DFT results

| formula | space group | method | remark | formation energy [eV per atom] |
|---|---|---|---|---|
| W2TiS6 | P-6m2 | r²SCAN+rVV10 | - | -1.1 |
| CaCu3Si2 | C2/m | vdW-DF-cx | doubtful: it includes the strain energy of another functional's geometry | -0.3 |
| Sc2S | P63mc | HSE06 | doubtful: it includes the strain energy of another functional's geometry | -1.3 |
| SbTe | Fm-3m | r²SCAN | - | 0.0 |